First-principles data

polar orthorhombic hafnia in Pca2₁, F–Si defect pair (FO–SiHf); r²SCAN (remark: some electrons of F_O–Si_Hf(-2) may be the host's own); association energy (F(O)⁰ + Si(Hf)²⁻ → (F(O)-Si(Hf))²⁻, isolated defects minus complex) 1.14 eV